We ran r2SCAN meta-GGA on perovskite ThTaN3 and found that its bulk modulus is 259 GPa.
We ran r2SCAN+U on MnSn(BO3)2 (R-3) and found that its bulk modulus is 153 GPa.
When GdZrAu2Ga2 (P-6m2) is calculated with r2SCAN meta-GGA, the bulk modulus is 110 GPa.
When Ba3Pd2O7 (I4/mmm) is calculated with r2SCAN meta-GGA, the bulk modulus is 117 GPa.